DFT results

At the r²SCAN molecular dynamics level, the recoil ejection of MoO4 from the surface of monolayer of MoS2, then modified (S replaced by 2 O: 11.5 per nm²) (kick along the outward normal to the group MoO4 as a whole with ligands that it shared with its neighbours, which has 2 Mo-O and 3 O-Mo bonds to the surface and whose Mo lies 1.85 Å below the highest atom, 1.40 nm² cell at 0 K, one trajectory after a recoil of 24.06 eV, the departing fragment being the kicked atoms with any ligands that hung on them, less any that have broken away) shows a decelerating force on the departing fragment at 190.41 fs of 0.97 eV/Å and a decelerating force on the departing fragment at 215.84 fs of 1.34 eV/Å.
According to r²SCAN molecular dynamics, the recoil ejection of SiCl3 from the surface of Cl/Si(100) at a coverage of 13.5 nm⁻² (substrate initially bare with p(2×2) buckled dimers) (kick along the outward normal to the group SiCl3 as a whole, which has 1 Si-Si bond to the surface and whose Si lies 1.88 Å below the highest atom, 1.18 nm² cell at 0 K, one trajectory after a recoil of 3.445 eV, the departing fragment being the kicked atoms with any ligands that hung on them, less any that have broken away) (remark: may be off, as the trajectory didn't conserve energy well) has a decelerating force on the departing fragment at 23.68 fs of 1.57 eV/Å, a decelerating force on the departing fragment at 51.5 fs of 1.69 eV/Å, a decelerating force on the departing fragment at 83.3 fs of 1.78 eV/Å, a decelerating force on the departing fragment at 131 fs of 1.79 eV/Å, a decelerating force on the departing fragment at 270.11 fs of -0.09 eV/Å and a decelerating force on the departing fragment at 373.45 fs of -0.32 eV/Å.
According to r²SCAN molecular dynamics, the recoil ejection of Hf from the surface of rearranged form of bare monoclinic HfO2(001), then modified (added HCl: 0.9 per nm²) (kick along the outward normal to the Hf atom, which has 5 Hf-O and 1 Hf-Cl bonds to the surface and lies 1.97 Å below the highest atom, 1.06 nm² cell at 0 K, one trajectory after a recoil of 17.58 eV, the departing fragment being the kicked atoms with any ligands that hung on them, less any that have broken away) (remark: may be off, as the trajectory didn't conserve energy well) has a decelerating force on the departing fragment at 11.8 fs of 5.38 eV/Å, a decelerating force on the departing fragment at 25.3 fs of 4.63 eV/Å, a decelerating force on the departing fragment at 38.8 fs of 3.23 eV/Å, a decelerating force on the departing fragment at 53.8 fs of 2.11 eV/Å, a decelerating force on the departing fragment at 68.8 fs of 6.16 eV/Å and a decelerating force on the departing fragment at 88.3 fs of 3.83 eV/Å.
According to r²SCAN molecular dynamics, the recoil ejection of W from the surface of surface obtained by adding 21.2 H atoms per nm² to bare W(110) (kick along the outward normal to the W atom, which has 10 W-W and 4 W-H bonds to the surface and lies 1.21 Å below the highest atom, 0.85 nm² cell at 0 K, one trajectory after a recoil of 10.82 eV, the departing fragment being the kicked atoms with any ligands that hung on them, less any that have broken away) has a decelerating force on the departing fragment at 216.29 fs of 0.74 eV/Å, a decelerating force on the departing fragment at 308.64 fs of -0.30 eV/Å, a decelerating force on the departing fragment at 387.36 fs of -0.47 eV/Å and a decelerating force on the departing fragment at 468.47 fs of -0.93 eV/Å.